1. WC-type niobium(III) nitride (P$\bar{6}$m2), pressurized to 2.5 GPa: DFT (PBE) lowest zone-center optical phonon frequency (negative if imaginary) 512.3 cm^-1
2. SnS (stannous sulfide), nanosheet, at the lattice parameters of SnSe: PET-OMat-S (machine-learned potential) lowest zone-center optical phonon frequency (negative if imaginary) 50.39 cm^-1
3. MgSiN$_{2}$ (magnesium silicon nitride) (P3m1), +1% (0001) biaxial strain: RPBE lowest zone-center optical phonon frequency (negative if imaginary) 212.2 cm^-1
4. BGaK$_{2}$O$_{4}$ (F$\bar{4}$3m), pressurized to 7.5 GPa: PET-OMAD-S (machine-learned potential) lowest zone-center optical phonon frequency (negative if imaginary) -241.5 cm^-1
5. ZrSiO$_{4}$ (zirconium(IV) silicate) (P2): r2SCAN meta-GGA lowest zone-center optical phonon frequency (negative if imaginary) 51.30 cm^-1, relative permittivity ε$_{r}$ (electronic contribution, averaged over directions) 2.878, direction-averaged n(0) 1.697 [expt.: ZrSiO4 (phase not stated): electronic permittivity = 3.8 (from refractive index squared); ZrSiO4 (zircon, I41/amd): refractive index = 1.92 (at 589 nm, 298 K)]
6. rocksalt lead monotelluride, -0.5% (001) biaxial strain: DFT (PBEsol) lowest zone-center optical phonon frequency (negative if imaginary) 44.19 cm^-1
7. In2GaSb3 (Imm2): MACE-MPA-0 (machine-learned potential) lowest zone-center optical phonon frequency (negative if imaginary) 48.66 cm^-1
8. Co$_{6}$NiPt (P4/mmm): EAM (force field) lowest zone-center optical phonon frequency (negative if imaginary) 110.3 cm^-1
9. ordered In$_{0.5}$Ga$_{0.5}$N (R$\bar{3}$m), pressurized to 4 GPa: MACE-MPA-0 (machine-learned potential) lowest zone-center optical phonon frequency (negative if imaginary) 113.4 cm^-1
10. Pb2ZrTiO6 (Pmm2): r²SCAN+rVV10 lowest zone-center optical phonon frequency (negative if imaginary) 11.78 cm^-1
11. hexagonal close-packed titanium: SevenNet-l3i5 (machine-learned potential) lowest zone-center optical phonon frequency (negative if imaginary) 89.27 cm^-1
12. B20 CoSi (P213), +3.6% biaxial strain in the (001) plane, other dimensions held: DFT (PBEsol) lowest zone-center optical phonon frequency (negative if imaginary) 154.7 cm^-1
13. O$_{3}$RuTi (Cc): SevenNet-l3i5 (machine-learned potential) lowest zone-center optical phonon frequency (negative if imaginary) 70.10 cm^-1
14. Bi$_{2}$STe$_{2}$, nanosheet: RPBE+D3 lowest zone-center optical phonon frequency (negative if imaginary) 32.78 cm^-1
15. AlAsGaSb (R3m): SevenNet-l3i5 (machine-learned potential) lowest zone-center optical phonon frequency (negative if imaginary) 57.82 cm^-1
16. Pb3ZnS3Se (Pm): PET-MAD-S 1.6+D3(BJ) (machine-learned potential) lowest zone-center optical phonon frequency (negative if imaginary) -25.60 cm^-1
17. O$_{6}$Sc$_{2}$SrTi (R32): SevenNet-l3i5 (machine-learned potential) lowest zone-center optical phonon frequency (negative if imaginary) -280.2 cm^-1
18. KRbS$_{3}$ (Cmc2$_{1}$): DFT (PBEsol) lowest zone-center optical phonon frequency (negative if imaginary) 52.42 cm^-1, relative permittivity ε$_{r}$ (electronic contribution, averaged over directions) 4.212, direction-averaged n(0) 2.052
19. CCdSeZr (P3m1), uniaxial strain ε = +2% along [0001]: DFT (PBE) lowest zone-center optical phonon frequency (negative if imaginary) 72.07 cm^-1
20. PtRu (P4/mmm), -1.6% (001) biaxial strain: WC lowest zone-center optical phonon frequency (negative if imaginary) 162.2 cm^-1
21. Al$_{3}$InN$_{2}$P$_{2}$ (Pm): PET-OMat-S (machine-learned potential) lowest zone-center optical phonon frequency (negative if imaginary) 86.27 cm^-1
22. PbSe (lead monoselenide), nanosheet, uniaxial ΔL/L$_{0}$ = -1% along the in-plane direction orthogonal to a shortest lattice vector: PET-OMat-S (machine-learned potential) lowest zone-center optical phonon frequency (negative if imaginary) 28.73 cm^-1
23. PdSi$_{2}$ (P6$_{3}$/mmc): PET-OMat-S (machine-learned potential) lowest zone-center optical phonon frequency (negative if imaginary) -122.9 cm^-1
24. Co$_{2}$NiRu (P3m1): MACE-MPA-0 (machine-learned potential) lowest zone-center optical phonon frequency (negative if imaginary) 108.2 cm^-1